monoclinic Sn₃Ge₄Si₅ (Pm, monoclinic), neutral antisite Ge on the Si sublattice (site 3 of 5), 24-atom cell / HSE06 / theoretical widest gap in the density of states around E_F 0.415 eV / theoretical energy separation between the highest filled and lowest empty states 0.415 eV
tetragonal ScHfN₂ (P4/mmm, tetragonal), Hf-site vanadium, 1 in 8 / PBEsol (remark: doubtful) / substitutional energy 2.09 eV
monoclinic Hf₂Ti₂VSe₁₀ (C2/m, monoclinic) / HSEsol / net magnetization 0.10 μ_B/atom
trigonal Co₅Ni₃Ag₂ (P3m1, trigonal), Ag-site Cd (next to 6 Ag, 3 Co and 3 Ni), 25% Cd / PBEsol+DMFT / largest long-lived d-shell local moment in the paramagnetic state 1.386 Bohr magnetons / maximum instantaneous local moment of a d shell 1.792 Bohr magnetons
Fe3C-type Pt₃Si, Pt-site Au (10-fold site), 8.33% Au / HSE12 / electronic DOS in a window of about ±0.4 eV centered on the Fermi energy 0.217 states/eV per atom
Ti5Ge3N (P63/mcm), neutral N vacancy, 36-atom cell / PBEsol / electronic DOS in a window of about ±0.4 eV centered on the Fermi energy 0.621 states/eV per atom
rhombohedral HfZrVS₆ (R3, rhombohedral), two-dimensional (2D) nanosheet, 2 layers / r2SCAN+rVV10 / electronic DOS in a window of about ±0.2 eV centered on the Fermi energy 0.358 states/eV per atom / spin polarization around the Fermi energy 99.32 % / largest atomic spin magnetic moment 1.195 Bohr magnetons
LiScPdGe (F-43m) / HSE06 / theoretical E_g^dir 1.319 eV